Computed values

LaZnGeI (space group R-3m)
functional: r2SCAN+D3(BJ)
calculated E_gap: 0.67 eV